First-principles data

crystal  system  functional  remark  result
Al–O bond cleavage in AlF2(H2O)-OAl(OH)2(H2O) (a cluster model of Al2O3) by F⁻ in aqueous solution  3 further explicit waters, etchant at 1 mol/L, a path on which the metal first binds the new group  PBE0-D3(BJ)/SMD//B3LYP-D4  this method missed its lab check; the change with temperature is unreliable; the metal has fewer neighbors than in many solids, so may react far more easily than its film; the metal may hold too few waters; ωB97M-V's barriers on metals are below measured ones; forms with a further bridge, which can be much lower, were left out  log10 of the pseudo-first-order Eyring rate constant per bond in s⁻¹ at 80 °C and 1 mol/L etchant 7.7
Si(OSiH3)(GeH3)2-GeH3 + CH3C(O)OOH reaction in water (Si–Ge bond oxidation, cluster model of SiGe under native oxide)  3 further explicit waters, etchant at 1 mol/L, one-step oxidation  ωB97M-V/C-PCM//B3LYP-D4  this method missed its lab check; the change with temperature is unreliable; ωB97M-V's barriers for Ge and SiGe are far above those from measured etch rates  log10 of the pseudo-first-order Eyring rate constant per bond in s⁻¹ at 80 °C and 1 mol/L etchant -5.9
aqueous cleavage of the Sn-O bond of Sn(OH)3-OGa(OH)2(H2O) (a cluster model of an oxide of In, Ga, Zn or Sn, such as IGZO or ITO) by HF2⁻  3 further explicit waters, etchant at 1 mol/L, a path on which the metal first binds the new group  PBE0-D3(BJ)/SMD//B3LYP-D4  this method missed its lab check; the change with temperature is unreliable; the metal has fewer neighbors than in many solids, so may react far more easily than its film; the metal may hold too few waters; ωB97M-V's barriers on metals are below measured ones; forms with a further bridge, which can be much lower, were left out  log10 of the pseudo-first-order Eyring rate constant per bond in s⁻¹ at 80 °C and 1 mol/L etchant 6.5
Si–O bond cleavage in Si(OH)3-OSi(OH)3 (a cluster model of SiO2) by F⁻ in aqueous solution  3 further explicit waters, etchant at 1 mol/L, associative path  DLPNO-CCSD(T)/CBS//B3LYP-D4 plus ωB97M-V/SMD solvation  this method missed its lab check; the change with temperature is unreliable  log10 of the pseudo-first-order Eyring rate constant per bond in s⁻¹ at 80 °C and 1 mol/L etchant 3.1
aqueous cleavage of the Si-H bond of SiH(SiH3)2-H (a cluster model of silicon) by HF with HCl  3 further explicit waters, etchant at 1 mol/L, its parts already together, direct path with no adduct  LC-ωPBE-D3(BJ)/SMD//B3LYP-D4  this method missed its lab check; the change with temperature is unreliable  per-bond log10 TST rate (rate in s⁻¹) for 1 M preassociated etchant at T = 80 °C -3.1
aqueous cleavage of the Si-N bond of Si(NH2)2-NH in the ring Si(NH2)2NH(SiH2NH) (a cluster model of silicon nitride) by HF with H3O⁺  3 further explicit waters, etchant at 1 mol/L, its parts already together, associative path  r²SCAN-D4/SMD//B3LYP-D4  this method missed its lab check; the change with temperature is unreliable; ωB97M-V's Si-N barriers are far below those from measured etch rates  per-bond log10 TST rate (rate in s⁻¹) for 1 M preassociated etchant at T = 80 °C 11.4
Si–O bond-breaking reaction of the SiO2 model cluster SiF3-OSiH3 with HF and AcOH in water  3 further explicit waters, etchant at 1 mol/L, its parts already together, associative path  PBE0-D3(BJ)/SMD//B3LYP-D4  this method missed its lab check; the change with temperature is unreliable  per-bond log10 TST rate (rate in s⁻¹) for 1 M preassociated etchant at T = 80 °C 6.7
aqueous cleavage of the Si-O bond of SiH-O at a corner of the cage Si4O6, whose other corners bear H (a cluster model of hydrogen silsesquioxane) by H3PO4  3 further explicit waters, etchant at 1 mol/L, associative path  ωB97M-V/C-PCM//B3LYP-D4  this method missed its lab check; the change with temperature is unreliable  log10 of the pseudo-first-order Eyring rate constant per bond in s⁻¹ at 80 °C and 1 mol/L etchant 3.9; log10 of the pseudo-first-order Eyring rate constant per bond in s⁻¹ at 160 °C and 1 mol/L etchant 3.6